DFT results

Q: What does PBEsol give for Al on Ta's site at the 1/2⟨111⟩ 71° mixed dislocation in Ta (Im-3m) (b = 1/2⟨111⟩, line direction ⟨111⟩, slip plane (110), defect spacing of 8.5 Å along the line)?
A: The dNN(Al) in the bulk is 2.85 Å and the Löwdin charge of Al in the bulk is -0.57 e.